First-principles data

Compound  Space group  Case  Theory  Result
cubic Tl<sub>2</sub>SCl<sub>6</sub>  Fm-3m, cubic  -  PET-OMAD-S (machine-learned potential)  lowest optical-branch frequency at the BZ center (negative for an imaginary mode) 28.33 cm-1
orthorhombic BiNa<sub>2</sub>Cs  Pmmn, orthorhombic  -  r2SCAN  lowest optical-branch frequency at the BZ center (negative for an imaginary mode) 36.20 cm-1
cubic Al<sub>4</sub>As<sub>3</sub>Bi  P-43m, cubic  -  PBEsol  lowest optical-branch frequency at the BZ center (negative for an imaginary mode) 63.76 cm-1
tetragonal In<sub>4</sub>CuNi  P4/mmm, tetragonal  at the lattice parameters of NiAuIn<sub>4</sub>  r2SCAN  lowest optical-branch frequency at the BZ center (negative for an imaginary mode) 62.61 cm-1
NaBiTe2  R-3m  -  HSE06  lowest optical-branch frequency at the BZ center (negative for an imaginary mode) 58.84 cm-1
cubic ZnPtTiMg  F-43m, cubic  -  PBEsol  lowest optical-branch frequency at the BZ center (negative for an imaginary mode) 103.8 cm-1; EPC constant λ 0.447; mean free path of electrons at 300 K 10.67 nm
monoclinic NbScSr<sub>2</sub>O<sub>6</sub>  C2/m, monoclinic  -  MACE-MPA-0 (machine-learned potential)  lowest optical-branch frequency at the BZ center (negative for an imaginary mode) 62.95 cm-1
trigonal diindium selenide (In<sub>2</sub>Se)  P-3m1, trigonal  -  HSE06  lowest optical-branch frequency at the BZ center (negative for an imaginary mode) 76.38 cm-1